Computed values

Calculations on the transition state in the aqueous cleavage of the In-N bond of In(OH)2(H2O)-NHIn(OH)2(H2O) (a cluster model of InN) by acid hydrolysis with H3O⁺ (3 further explicit waters, etchant at 1 mol/L, hydrolysis; at this point: In-N breaks and H transfer) with ωB97M-V/SMD//B3LYP-D4 yield an In-N Wiberg bond order (bond to the leaving group) of 0.11, a partial charge on the central In from IAO population analysis of 1.59 e and an intrinsic atomic orbital (IAO) charge of the departing nitrogen of -1.02 e.
With ωB97M-V/SMD//B3LYP-D4, we obtain for the reaction intermediate for In–N bond cleavage by F⁻ in In(NH2)2(NH3)-NHIn(NH2)2(NH3) (InN cluster model) in aqueous solution (3 further explicit waters, etchant at 1 mol/L, a path on which the metal first binds the new group; at this point: with the bond whole and a new group other than water on the metal) an In-N Wiberg bond order (bond to the leaving group) of 0.37, a partial charge on the central In from IAO population analysis of 1.43 e and an intrinsic atomic orbital (IAO) charge of the departing nitrogen of -1.01 e.